First-principles data

Within PET-MAD-S 1.6+D3(BJ) (machine-learned potential), monoclinic strontium carbide (SrC2) [C2/m] is found to have a lowest optical-branch frequency at the BZ center (negative for an imaginary mode) of 73.85 cm-1.

Within HSE, trigonal CsZnBiF6 [P312] is found to have a lowest optical-branch frequency at the BZ center (negative for an imaginary mode) of -38.24 cm-1.

Y2LuAuZn2 [P-3m1] was studied in PET-OMat-S (machine-learned potential), where its lowest optical-branch frequency at the BZ center (negative for an imaginary mode) equals 52.12 cm-1.

tetragonal SrCr2C2 [I4/mmm] was studied in GGA-PBEsol, where its lowest optical-branch frequency at the BZ center (negative for an imaginary mode) equals 87.27 cm-1.

tetragonal K2Na2SSe [P4mm] was studied in GGA-PBEsol, where its lowest optical-branch frequency at the BZ center (negative for an imaginary mode) equals 79.20 cm-1, its relative permittivity ε_r (electronic contribution, averaged over directions) equals 3.790, its absorption edge at α = 10 μm⁻¹ equals 3.375 eV, its spectral reflectance at 589 nm equals 15.14 %, its index of refraction at 589 nm equals 2.274 and its imaginary refractive index (589 nm) equals 0.005.

monoclinic Zn2Cd2Se3Te [Pm] was studied in SG4, where its lowest optical-branch frequency at the BZ center (negative for an imaginary mode) equals 21.09 cm-1.

Within LDA, rhombohedral Pb2SnBr6 [R-3m] is found to have a lowest optical-branch frequency at the BZ center (negative for an imaginary mode) of 16.72 cm-1, a relative permittivity ε_r (electronic contribution, averaged over directions) of 5.572 and a polarization-averaged long-wavelength refractive index of 2.360.

Within GFN1-xTB (tight binding), PbSi7C8 [F-43m] is found to have a lowest optical-branch frequency at the BZ center (negative for an imaginary mode) of 125.3 cm-1.

tetragonal ZrHfMo [I4mm] was studied in GGA-PBEsol, where its lowest optical-branch frequency at the BZ center (negative for an imaginary mode) equals 94.25 cm-1.

Within GGA-PBEsol, rhombohedral K3Ag3P2 [R-3m] (lattice parameters set to K3Ag3As2 values) is found to have a lowest optical-branch frequency at the BZ center (negative for an imaginary mode) of 59.44 cm-1.

Within GGA-PBEsol, NiAs-type niobium monosulfide (ε_biax = +1.5% in the (10-10) plane) is found to have a lowest optical-branch frequency at the BZ center (negative for an imaginary mode) of 139.5 cm-1.

rhombohedral cadmium hafnate (CdHfO3) [R-3] (ε_biax = +0.8% in the (10-10) plane) was studied in r²SCAN, where its lowest optical-branch frequency at the BZ center (negative for an imaginary mode) equals 103.4 cm-1.